Calculated properties

Hf$_{3}$Ni$_{2}$Pt$_{2}$As$_{4}$ (space group Pm) was studied in DFT-r2SCAN, where its shear elastic modulus equals 55.6 GPa, its modulus of elasticity equals 146 GPa, its negative ratio of transverse to axial strain equals 0.31, its calculated density equals 11.9 g/cm3, its bulk modulus B equals 121 GPa and its universal anisotropy index (5G_V/G$_{R}$ + K$_{V}$/K$_{R}$ − 6) equals 0.45.